First-principles data

chalcopyrite MgSiP₂ by r2SCAN => energy above hull 0.0 meV/atom, cohesive energy 3.81 eV/atom, density 2.28 g/cm³; vs measured: density 2.296 g/cm³ (chalcopyrite, X-ray)
Hf0.5Ti0.5S3 (P21/m), random alloy by HSE06 => gaps to the conduction edge at other points (near k = (0.2, 0, −0.05)) 1.69 eV, gaps to the conduction edge at other points (zone-boundary point k = (0.5, 0, −0.5)) 1.88 eV, gaps to the conduction edge at other points (zone-boundary point k = (0.5, 0, 0)) 1.90 eV
monoclinic NaSbS₂(110) slab (C2/c), top layer Na, then S, from the bulk band edges by HSE06 => electron affinity 2.8 eV
γ-TeO₂, fluorine substitutional on oxygen, site 4a at 0.17 0.25 0.22 by r2SCAN with HSE06 band edges => zero phonon line (hole capture at charge -1) 2.46 eV, relaxation energy (hole capture at charge -1) 1.25 eV, emission peak if radiative (hole capture at charge -1) 1.21 eV, emission width at 300 K (hole capture at charge -1) 0.64 eV
Na3DyCl6 (P21/c), interstitial H, in the growth that favours it most by r2SCAN+rVV10 with HSE06 band edges => formation energy with Fermi level at valence band top (charge +1) -1.41 eV, formation energy with Fermi level at valence band top (charge 0) 3.02 eV, formation energy with Fermi level at valence band top (charge -1) 6.14 eV
CuPS₃ (R3̄) by r2SCAN+rVV10 => magnetisation 0.12 T, spin polarisation at Fermi level -55 %
Ba5Ru2O10 (P63/mmc), (0001) surface, ending in half a plane of O over Ba by r2SCAN => calculated gap at face 1.28 eV
NaGaH4 (Cmcm), (010) surface, ending in 2 H over NaGa by r2SCAN => tensile surface stress averaged over directions 0.3 N/m
Ba3Al(BO3)3 (R-3), O vacancy, site 18f at 0.04 0.14 0.38, in the growth that favours it most by r2SCAN with HSE06 band edges => formation energy with Fermi level at valence band top (charge +2) -5.38 eV, formation energy with Fermi level at valence band top (charge +1) -1.11 eV, formation energy with Fermi level at valence band top (charge 0) 2.44 eV, formation energy with Fermi level at valence band top (charge -1) 8.07 eV, formation energy with Fermi level at valence band top (charge -2) 14.21 eV
ordered BeSe₀.₅S₀.₅ (I4̄2d), fluorine substitutional on sulfur, in the growth that favours it most by r2SCAN with HSE06 band edges => formation energy with Fermi level in mid gap 1.69 eV
Zr₆CuAs₂(101̄0) slab (P6̄2m), top layer Zr, then As, Zr and Zr₂Cu by r2SCAN => work function 3.7 eV
Ba₀.₅Sr₁.₅SiO₄ (Pnma), substitutionally disordered alloy by HSE06 (remark: The cell didn't keep the structure that is given, since the atoms of one kind of site moved 0.33 Å together, so its values are those of a distorted form) => calculated band gap 6.3 eV
Ba₄Nb₂TeO₁₂ (R3m), native oxygen interstitial by r2SCAN with HSE06 band edges (remark: further charges may be stable) => transition level above valence band (+1/0) 1.21 eV, transition level below conduction band (+1/0) 3.22 eV, transition level above valence band (0/-2) 2.53 eV, transition level below conduction band (0/-2) 1.90 eV
Ba₃In₂(PO₄)₄(100) slab (P2₁/c), top layer O (out of PO), then O, P (out of PO) and O, from the bulk band edges by HSE06 => ionization energy 9.8 eV
La₄Pd₃Si(010) slab (Pmm2), top layer La₂PdSi, then La₂Pd₂ by r2SCAN => work function 2.9 eV
Ba₂Sb₂O₂Se₃(201̄) slab (C2/m), top layer Se, then Sb by r2SCAN+rVV10 => outer atoms move out from slab middle (Se) -0.07 Å